{"formula": "MgCoP₂O₇", "sg": "No. 5", "xc": "r2SCAN+U", "volume [Å³ per atom]": 11}